With PBEsol, we obtain for Ce2Li2O2TeS (space group Imma) a ΔE_f of -2.24 eV atom⁻¹. With BEEF-vdW, we obtain for trigonal Sc6Sn2S (scandium tin sulfide) (space group P-3m1, #164) a ΔE_f of -0.72 eV atom⁻¹.